Simulation summary

crystal  space group  system  method  remark  result
Mg2Sc2Mn  I4/mmm  -  GGA-PBEsol  without LO-TO splitting  highest optical phonon frequency at Γ 257 cm-1
V3Cr3RhGa  R3  -  r²SCAN  doubtful: a missing or small moment may come from starting with too little spin, or none  enthalpy of formation -0.04 eV/atom
Ga2Al2N3P  R3m  biaxial ε∥ = +0.5%, (0001) plane  r²SCAN  -  strain perpendicular to the (0001) plane -0.240 %
Nb2Re7  P-3m1  with the lattice vectors of V2Re7  sX-LDA  -  calculated energy band gap 0.00 eV